Simulation summary

1. a single Co adatom on Cu(100) with Cr in a quarter of its top layer: transition-state theory on r²SCAN+rVV10 with PBEsol's prefactor (remark: not checked against measurements; the added element's arrangement is assumed; the prefactor is assumed, and may be tenfold off) Γex per path for adatom exchange with a surface atom at 25 °C 0.0021 s⁻¹, Γex per path for adatom exchange with a surface atom at 100 °C 2.5 s⁻¹, Γex per path for adatom exchange with a surface atom at 250 °C 7700 s⁻¹, Γex per path for adatom exchange with a surface atom at 400 °C 660000 s⁻¹
2. a single W adatom on Ta(110) with Cu in a quarter of its top layer: transition-state theory on PBEsol with r²SCAN+rVV10's prefactor (remark: not checked against measurements; the added element's arrangement is assumed; the prefactor is assumed, and may be tenfold off) Γex per path for adatom exchange with a surface atom at 25 °C 140000 s⁻¹, Γex per path for adatom exchange with a surface atom at 100 °C 4.2e+06 s⁻¹, Γex per path for adatom exchange with a surface atom at 250 °C 2.1e+08 s⁻¹, Γex per path for adatom exchange with a surface atom at 400 °C 1.8e+09 s⁻¹